With HSE, we obtain for CoNbTe2 (space group P3m1) a theoretical least direct gap of 1.26 eV, a theoretical band gap with spin-orbit coupling of 0.76 eV and a theoretical least direct gap with spin-orbit coupling of 1.18 eV.